Computed values

Q: What does RPBE//rev-vdW-DF2 give for the reaction Co(Me-amd)2* + H* → Co(Me-amd)* + HMe-amd* on Co(0001) (HMe-amd: N,N'-dimethylacetamidine, Me-amd: N,N'-dimethylacetamidinate) (remark: this method puts whole depositions too far uphill)?
A: The ΔE of reaction with adsorbates at infinite separation is -0.04 eV.

Task: estimate the DD-PBE0 on HSE06 geometries result for a Tc dopant on a Hf site in monoclinic HfO2 (P21/c) (charge 0, spin 3/2, about C1 symmetry, nucleus: O with 3 Hf at 2.07 to 2.13 Å, 2.71 Å from the atom with the most spin).
Answer: isotropic hyperfine parameter a for ¹⁷O -7.10 MHz, anisotropic ¹⁷O hyperfine coupling constant b (A∥ = a + 2b) -2.13 MHz, eQV_zz/h at the ¹⁷O nucleus 1.68 MHz and site spin magnetisation (Voronoi-cell integration) 0.041 electrons

Q: What does r2SCAN on HSE06 geometries give for the point defect Pd_Zr in monoclinic ZrO₂ (charge +2, spin 1, about C1 symmetry, nucleus: Zr with 7 O at 2.03 to 2.33 Å, 2.33 Å from the atom with the most spin) (remark: not checked against measurements; a lower, rearranged state exists)?
A: The ⁹¹Zr nuclear quadrupole coupling constant (NQCC) is -47.2 MHz.

Q: What does r2SCAN give for an O atom (bonded to 2 Ga and 1 Zn; 2.34 Å from the defect) at interstitial H (charge +1; as a hydroxyl; nearest metals Zn at 2.4 Å, Ga at 2.4 Å, Ga at 2.6 Å, Zn at 2.6 Å and Ga at 2.8 Å) in amorphous Ga-Zn oxide (Ga:Zn = 2:1) (remark: not checked against measurements; a learned potential made the glass; includes a lasting rearrangement of the glass; without the cell's charged background, about 0.2 eV higher per unit of positive charge; with the core hole its sign may differ)?
A: The initial-state oxygen 1s core-electron binding energy minus its mean value in the film without defects is 0.42 eV and the initial-state ΔBE(O 1s) vs. the same atom without the defect is 0.01 eV.

Q: What does r2SCAN+rVV10 give for an O vacancy near the interface of amorphous Al₂O₃ on one-layer WSe₂ (4.1 Å from interface 1 in a-Al₂O₃, coordinated by 4 Al) (remark: one site in one model; includes a wider rearrangement of the stack; not converged with the cell's size; an unsure charge correction; a lower structure may be missing; the same calculation in HSE06 missed its lab check)?
A: The Hubbard U of the defect level, U_eff, with q = +1 as the middle charge state is -0.88 eV.

Task: estimate the r2SCAN result for La- and H-doped o-ZrO₂ (Pca2₁), La on 3.12% of cation sites and H on 1.56% of anion sites (unstressed, disorder represented by a single Zr₃₁LaO₆₃H quasirandom cell) (remark: not checked against measurements).
Answer: lattice constant a 5.298 angstrom, b lattice parameter 5.089 angstrom and c 5.116 angstrom

Task: estimate the transition-state theory on RPBE//r2SCAN+rVV10 result for the etch step (*Si)(*SiH)Si(OH)2 + HF(g) → (*SiH)SiF(OH)2 + *SiH (HF breaking the Si-Si back bond; once the site has reacted with 1 H2O) on Si(110), with one H on each top Si atom (1.25 nm² cell) (remark: r2SCAN+rVV10 missed its lab check on barriers).
Answer: log10(r/s⁻¹) for barrier crossing per vacant site from the gas at 1 Torr and 25 °C -17.3, log10(r/s⁻¹) for barrier crossing per vacant site from the gas at 1 Torr and 250 °C -8.5, log10(r/s⁻¹) for barrier crossing per vacant site from the gas at 1 Torr and 600 °C -3.7, decadic logarithm of the barrier-crossing rate constant in s⁻¹ from the adsorbed state at 25 °C -11.3 and decadic logarithm of the barrier-crossing rate constant in s⁻¹ from the adsorbed state at 250 °C -0.8

Task: estimate the HSE06 result for defect complex of an oxygen vacancy and an added fluorine atom near the a-HfO₂/a-Al₂O₃ heterointerface (0.1 Å from interface 1 on the amorphous Al₂O₃ side) (remark: one site in one model; the defect moves or rebonds away from this site; a lower structure may be missing; includes a wider rearrangement of the stack; not checked against measurements).
Answer: binding energy of F relative to interstitial F at 5.2 Å into the amorphous HfO₂, positive for bound, EF at the a-HfO₂ VBM -0.07 eV and energy to release F to an interstitial site 5.2 Å into amorphous HfO₂, Fermi level at mid-gap of amorphous HfO₂ -0.07 eV